Compound & Space group & Method & Remark & Result \\
\hline
monoclinic Be2HgZnTeSe3 & No. 8 & MACE-MPA-0+D3(BJ) (machine-learned potential) & - & maximum zone-centre phonon frequency ω_max of the modelled cell 515.9 1/cm; E_mix (ref. Be2HgZnTe4 and Be2HgZnSe4, both P3m1) 33.52 meV atom⁻¹ \\
monoclinic Pb3MgZnSn3S8 & No. 8 & PET-MAD-S 1.6 (machine-learned potential) & - & maximum zone-centre phonon frequency ω_max of the modelled cell 312.2 1/cm \\
monoclinic Sr4Ga2SiGeN2 & No. 6 & SOGGA11 & - & maximum zone-centre phonon frequency ω_max of the modelled cell 600.7 1/cm; E_mix (ref. Sr2GaGeN and Sr2GaSiN, both P21/m) 0.656 meV atom⁻¹ \\
Au8Sn2SiGeSb4 & C2/m & PET-OMAD-S (machine-learned potential) & doubtful: it relaxed to a cell whose proportions differ from the given one's by over 8% & maximum zone-centre phonon frequency ω_max of the modelled cell 259.1 1/cm \\
GeSb3 & R-3m & PBEsol & - & maximum zone-centre phonon frequency ω_max of the modelled cell 148.9 1/cm \\
trigonal Sn3SiO8 & No. 156 & MACE-MPA-0 (machine-learned potential) & - & maximum zone-centre phonon frequency ω_max of the modelled cell 1004 1/cm \\
orthorhombic Co2RhAg2Al5 intermetallic & No. 38 & MACE-MPA-0 (machine-learned potential) & doubtful: it relaxed to a cell whose proportions differ from the given one's by over 8% & maximum zone-centre phonon frequency ω_max of the modelled cell 334.1 1/cm \\
monoclinic Si11Ge & No. 5 & GAM & - & maximum zone-centre phonon frequency ω_max of the modelled cell 508.8 1/cm \\